Calculated properties

r²SCAN run on polar orthorhombic ZrO₂ (space group 29) with cation-site Ga at 6.25% and compensating O vacancies on 1.56% of the O sublattice, fully relaxed, one Zr₃₀Ga₂O₆₃ special quasirandom structure (SQS), single-domain, x_1 along the long axis and x_3 along P, with P referenced to fluorite (remark: not checked against measurements) finished: C11 = 301 GPa, C22 = 376 GPa, C33 = 387 GPa, C23 = 129 GPa, C13 = 93 GPa, C12 = 117 GPa
LDA run on wurtzite-structure BeO with 41.7% of its cation sites occupied by Mg, cell and ions relaxed to zero stress, one Be₂₈Mg₂₀O₄₈ SQS cell, single ferroelectric domain (remark: not checked against measurements) finished: C11 = 244 GPa, C12 = 115 GPa, C13 = 121 GPa, C33 = 222 GPa, C44 = 85 GPa
GGA-PBEsol run on wurtzite-structure Al₀.₇₅Sc₀.₂₅N with 25% of its cation sites occupied by Ga, cell and ions relaxed to zero stress, one Al₂₄Sc₁₂Ga₁₂N₄₈ SQS cell, single ferroelectric domain (remark: not checked against measurements) finished: C11 = 303 GPa, C12 = 141 GPa, C13 = 123 GPa, C33 = 243 GPa, C44 = 89 GPa
r2SCAN+rVV10 run on wurtzite-structure AlN with 16.7% of its cation sites occupied by B, (0001) monodomain film, in-plane biaxial strain -2%, a single quasi-random Al₄₀B₈N₄₈ configuration (remark: not checked against measurements; linear only in small strains) finished: C11 = 487 GPa, C12 = 182 GPa, C13 = 124 GPa, C33 = 333 GPa, C44 = 126 GPa
r²SCAN run on polar orthorhombic Hf₀.₅Zr₀.₅O₂ (space group 29) with cation-site Ba at 3.12% and compensating O vacancies on 1.56% of the O sublattice, fully relaxed, one Zr₁₆Hf₁₅BaO₆₃ special quasirandom structure (SQS), single-domain, x_1 along the long axis and x_3 along P, with P referenced to fluorite (remark: not checked against measurements) finished: C11 = 348 GPa, C22 = 364 GPa, C33 = 369 GPa, C23 = 119 GPa, C13 = 101 GPa, C12 = 129 GPa
GGA-PBEsol run on Nb/N co-substituted polar orthorhombic ZrO₂, Nb at 12.5% of the cation sublattice and N at 6.25% of the anion sublattice, fully relaxed, one Zr₂₈Nb₄O₆₀N₄ special quasirandom structure (SQS), single-domain, x_1 along the long axis and x_3 along P, with P referenced to fluorite (remark: not checked against measurements) finished: C11 = 365 GPa, C22 = 378 GPa, C33 = 374 GPa, C23 = 130 GPa, C13 = 112 GPa, C12 = 141 GPa
HSE06 run on wurtzite GaN with La on 4.17% of the cation sites, stress-free, one quasi-random Ga46La2N48 cell, single domain (remark: not checked against measurements) finished: C11 = 336 GPa, C12 = 130 GPa, C13 = 101 GPa, C33 = 366 GPa, C44 = 90 GPa
LDA run on wurtzite-structure AlN with 16.7% of its cation sites occupied by In, (0001) monodomain film, in-plane biaxial strain -1%, a single quasi-random Al₄₀In₈N₄₈ configuration (remark: not checked against measurements) finished: C11 = 373 GPa, C12 = 151 GPa, C13 = 112 GPa, C33 = 381 GPa, C44 = 96 GPa
LDA run on polar orthorhombic ZrO₂ (space group 29) with cation-site In at 6.25% and compensating O vacancies on 1.56% of the O sublattice, single-domain (001) epitaxial film at +2% in-plane biaxial strain, single Zr₃₀In₂O₆₃ SQS, 1 ∥ long axis, 3 ∥ polarization defined relative to the fluorite phase (remark: not checked against measurements) finished: C11 = 299 GPa, C22 = 359 GPa, C33 = 342 GPa, C23 = 117 GPa, C13 = 98 GPa, C12 = 105 GPa
HSE06 run on Mg-V co-doped wurtzite AlN with 33.3% Mg and 16.7% V on the cation sites, cell and ions relaxed to zero stress, one Al₂₄Mg₁₆V₈N₄₈ SQS cell, single ferroelectric domain (remark: not checked against measurements) finished: C11 = 288 GPa, C12 = 123 GPa, C13 = 107 GPa, C33 = 195 GPa, C44 = 88 GPa
r²SCAN run on wurtzite AlN with Mg on 16.7% of the cation sites and Zr on 16.7% of the cation sites, (0001) film at +1% biaxial strain, one quasi-random Al32Mg8Zr8N48 cell, single domain (remark: not checked against measurements) finished: C11 = 295 GPa, C12 = 129 GPa, C13 = 117 GPa, C33 = 210 GPa, C44 = 104 GPa
r2SCAN+rVV10 run on wurtzite-structure GaN with 8.33% of its cation sites occupied by In, (0001) monodomain film, in-plane biaxial strain -1%, a single quasi-random Ga₄₄In₄N₄₈ configuration (remark: not checked against measurements) finished: C11 = 364 GPa, C12 = 149 GPa, C13 = 104 GPa, C33 = 403 GPa, C44 = 89 GPa